DFT results

Compound & Symmetry & Functional & Mean atoms-in-molecules (AIM) charge on Sr [e] & Mean atoms-in-molecules (AIM) charge on Cu [e] & Mean atoms-in-molecules (AIM) charge on Ni [e] & Mean atoms-in-molecules (AIM) charge on N [e] \\
\hline
Sr2CuNiN2 & Pmmm & r2SCAN meta-GGA & 1.42 & 0.20 & 0.07 & -1.55 \\